First-principles data

- ZnTe (R-3m, No. 166): r2SCAN+rVV10 average electron effective mass 0.17 m0 [experiment: ZnTe (phase not stated): electron mass = 0.122 m_e (3.5 K, cyclotron resonance)]